DFT results

r2SCAN+rVV10 with HSE06 band edges run on MoTe2 [P-6m2], Te vacancy, 2g site at (0, 0, 0.4) finished: full width at half maximum of the emission band at 300 K for hole capture at charge -1 = 0.17 eV
r2SCAN with HSE06 band edges run on Ca4LaO(BO3)3 [Cm], Ca vacancy, 4b site (0.13, 0.32, 0.34) (remark: further charges may be stable) finished: luminescence band width at 300 K for capture of an electron by the defect with charge -1 = 0.77 eV
HSE run on YAl3N4 [Cm], C incorporated on the N sublattice, site 2a: 0.57 0 0.27 finished: full width at half maximum of the emission band at 300 K for hole capture at charge -1 = 0.50 eV
r2SCAN with HSE06 band edges run on ZnP2S6 [C2/c], Zn interstitial (remark: further charges may be stable) finished: luminescence band width at 300 K for capture of an electron by the defect with charge +1 = 0.48 eV
DD-RSH-CAM run on alpha-Si3N4, P incorporated on the N sublattice, 6c position, (x, y, z) = (0.0, 0.69, 0.04) (remark: further charges may be stable) finished: luminescence band width at 300 K for capture of an electron by the defect with charge +1 = 0.64 eV
r2SCAN with HSE06 band edges run on ilmenite LiNbO3, Ti incorporated on the Nb sublattice finished: luminescence band width at 300 K for capture of an electron by the defect with charge 0 = 0.75 eV
r2SCAN with HSE06 band edges run on SrHfO3 [Pnma], Sr vacancy finished: luminescence band width at 300 K for capture of an electron by the defect with charge -1 = 0.68 eV
r2SCAN with HSE06 band edges run on magnesite (MgCO3) [R-3c], Mg interstitial (remark: further charges may be stable) finished: luminescence band width at 300 K for capture of an electron by the defect with charge +2 = 1.02 eV
r2SCAN with HSE06 band edges run on monoclinic InNbO4, H interstitial defect (remark: further charges may be stable) finished: full width at half maximum of the emission band at 300 K for hole capture at charge 0 = 0.63 eV
r2SCAN with HSE06 band edges run on BaGeTeO6 [P312], K incorporated on the Ba sublattice finished: luminescence band width at 300 K for capture of an electron by the defect with charge 0 = 0.72 eV
r2SCAN+rVV10 with HSE06 band edges run on K3Ag3As2 [R-3m], C on As's site finished: full width at half maximum of the emission band at 300 K for hole capture at charge -1 = 0.29 eV
r2SCAN with HSE06 band edges run on Sr2MgGe2O7 melilite, Sb incorporated on the Ge sublattice finished: full width at half maximum of the emission band at 300 K for hole capture at charge 0 = 0.77 eV
r2SCAN with HSE06 band edges run on HfAs2O7 [P2_1/c], Hf-on-As antisite defect, Wyckoff 4e, x = 0.28, y = 0.69, z = 0.57 finished: luminescence band width at 300 K for capture of an electron by the defect with charge 0 = 0.74 eV
r2SCAN with HSE06 band edges run on SrBiO2Br [Cmcm], Br vacancy (remark: further charges may be stable) finished: full width at half maximum of the emission band at 300 K for hole capture at charge 0 = 0.41 eV
r2SCAN with HSE06 band edges run on spinel ZnIn2S4, In vacancy (remark: further charges may be stable) finished: luminescence band width at 300 K for capture of an electron by the defect with charge +2 = 0.45 eV
r2SCAN with HSE06 band edges run on Sr7Zr(BO3)6 [R-3], Cr incorporated on the Zr sublattice finished: luminescence band width at 300 K for capture of an electron by the defect with charge 0 = 0.75 eV